First-principles data

VMnO$_3$ [R3c, rhombohedral] by DFT (PBEsol) => electronic density of states near the Fermi level (within about 0.2 eV) 0.538 states/eV per atom, highest spin moment of any atom 3.637 μ_B